DD-r2SCAN predicts that the W–H complex (W$_{Hf}$–H$_{i}$) in baddeleyite-type hafnium oxide (total magnetic moment 2 μB for q = -1 and 1 μB for q = -2, metastable configuration at q = -2) (remark: the carrier changes its orbital on the way; from an extrapolated curve; such barriers missed their lab check, and real ones can be far lower) has a classical capture barrier from the configuration-coordinate curves (electron capture at charge -1) of 0.12 eV and a Marcus capture barrier (electron capture at charge -1) of 0.13 eV. r2SCAN gives an O interstitial (O$_{i}$) in monoclinic zirconia (total magnetic moment 1 μB for q = -1 and 0 μB for q = -2) (remark: one charge is never the lowest (negative U); such barriers missed their lab check, and real ones can be far lower) a classical capture barrier from the configuration-coordinate curves (electron capture at charge -1) of 0.18 eV. HISS gives the Sn–vacancy complex (SnGa–VGa) in monoclinic InGaZnO$_4$ (IGZO) (#10) (ordered cations, spin moment of 2 μB in the 0 charge state and 1 μB in the -1 charge state) (remark: one charge is never the lowest (negative U); the spin is unsure; from an extrapolated curve; such barriers missed their lab check, and real ones can be far lower) a classical capture barrier from the configuration-coordinate curves (hole capture at charge -1) of 0.08 eV. r2SCAN gives the Ga–vacancy complex (GaAs–VAs) in zinc-blende gallium arsenide (#216) (total magnetic moment 1 μB for q = 0 and 0 μB for q = -1, metastable configuration at q = -1) (remark: such barriers missed their lab check, and real ones can be far lower) a classical capture barrier from the configuration-coordinate curves (electron capture at charge 0) of 0.21 eV, a Marcus capture barrier (electron capture at charge 0) of 0.23 eV and a Marcus capture barrier (hole capture at charge -1) of 0.07 eV. HISS gives Si incorporated on the Al sublattice (SiAl) in theta-alumina (Al site in a shell of 4 O, mean radius 1.77 Å, charge states +1 and 0 with net moments of 0 μB and 1 μB respectively) (remark: one charge is never the lowest (negative U); from an extrapolated curve; such barriers missed their lab check, and real ones can be far lower) a classical capture barrier from the configuration-coordinate curves (electron capture at charge +1) of 0.38 eV, a Marcus capture barrier (electron capture at charge +1) of 0.38 eV and a Marcus capture barrier (hole capture at charge 0) of 1.67 eV. r2SCAN gives Sb incorporated on the Y sublattice (SbY) in cubic yttrium oxide (Y site in a shell of 6 O, mean radius 2.28 Å, charge states -3 and -4 with net moments of 1 μB and 0 μB respectively) (remark: it has rearranged away from the named sites; one charge is never the lowest (negative U); the same atoms are lower as another defect; such barriers missed their lab check, and real ones can be far lower) a classical capture barrier from the configuration-coordinate curves (electron capture at charge -3) of 0.11 eV and a Marcus capture barrier (electron capture at charge -3) of 0.11 eV. DD-r2SCAN predicts that C on Si's site next to Mg on Si's site in 4H-SiC (P63mc) (on the quasi-cubic site of Si and the quasi-cubic site of Si, net spin 1 μB at charge -1 and 0 μB at charge -2) (remark: such barriers missed their lab check, and real ones can be far lower) has a classical capture barrier from the configuration-coordinate curves (electron capture at charge -1) of 0.87 eV, a Marcus capture barrier (electron capture at charge -1) of 1.02 eV and a Marcus capture barrier (hole capture at charge -2) of 0.87 eV. r2SCAN gives Os incorporated on the Al sublattice (OsAl) in wurtzite aluminum nitride (total magnetic moment 1 μB for q = +2 and 0 μB for q = +1) (remark: the carrier changes its orbital on the way; from an extrapolated curve; such barriers missed their lab check, and real ones can be far lower) a classical capture barrier from the configuration-coordinate curves (hole capture at charge +1) of 0.05 eV.